1. HfB2 [P6/mmm], N trapped at a vacancy of B, N next to 2 B: DFT-r2SCAN N vibrational energy ħω (lowest of three modes, frozen host lattice) 29 meV, N LVM energy (middle of 3 modes, fixed host) 54 meV, vibrational quantum hν of N in a rigid host (stiffest of three modes) 62 meV
2. Mo<sub>3</sub>Si (trimolybdenum silicide) [No. 223], migration of the nitrogen interstitial, highest-energy TS for 3D migration, N coordination: 1 Si + 3 Mo: DFT-r2SCAN vibrational quantum of N for the lower of two modes orthogonal to the reaction coordinate (rigid host) 58 meV, higher vibrational energy ħω of N perpendicular to the migration path (host atoms fixed) 100 meV
3. Mo<sub>2</sub>C (dimolybdenum carbide) [No. 60], bound N–vacancy pair, with the vacancy on the C site,, N coordinated by 6 Mo: DFT-r2SCAN N vibrational energy ħω (lowest of three modes, frozen host lattice) 58 meV, N LVM energy (middle of 3 modes, fixed host) 66 meV, vibrational quantum hν of N in a rigid host (stiffest of three modes) 66 meV